First-principles data

crystal  symmetry  functional  remark  relative energy E$_{rel}$ (reference: I-42d ordering) [meV atom⁻¹]
orthorhombic Ga$_{2}$AsSb  Amm2, No. 38  SevenNet-0 (machine-learned potential)  -  5.448
orthorhombic LiGaS$_{2}$ (lithium gallium sulfide)  Amm2, No. 38  HSE06 hybrid DFT  doubtful: it includes the strain energy of another functional's geometry  141.6